Simulation summary

DFT (PBEsol) run on MnAgZn (110) surface [P4/nmm, #129], 7.9 Å slab finished: electron work function = 4.74 eV
DFT (PBEsol) run on K2CdGeSe4 (100) surface [I-42m, #121], 11.9 Å slab finished: E_surf = 0.23 J/m2
hybrid DFT (HSE06) run on Sr2ScIr4Ge3 [P-4m2, #115], In-on-Ge substitution (In_Ge) (4-fold site), 1 out of 12 finished: N(E) within ~0.4 eV of EF = 0.261 states/eV per atom
hybrid DFT (HSE06) run on CuAgAl2STe3 [P1, #1] finished: volume per atom = 26.6 Å³ per atom
r2SCAN+D3(BJ)-ATM run on Ti3Se (010) surface [Cmcm, #63], 9.4 Å slab finished: E_surf = 2.39 J/m2
DFT (r2SCAN) run on Mg5Zr4 [I4/mmm], (110) surface, 13.9 Å film finished: N(E) within ~0.2 eV of EF = 1.126 states/eV per atom
TM run on AgCd2InS4 [I-42m, #121], Al-on-In substitution (Al_In), 1 out of 5 (remark: doubtful: it includes the strain energy of another functional's geometry) finished: energy of substitution = -1.29 eV
HISS run on Cd4HgS4Se [Imm2], (100) surface, 8.3 Å film finished: theoretical bandgap energy = 2.50 eV